Calculated properties

| formula | symmetry | case | method | d<sub>NN</sub>(Ar–Ga) at q = +2 [Å] | d<sub>NN</sub>(Ar–O) at q = 0 [Å] |
|---|---|---|---|---|---|
| alpha-gallium oxide | R-3c, #167 | argon interstitial defect | DD-RSH-CAM | 2.23 | 2.27 |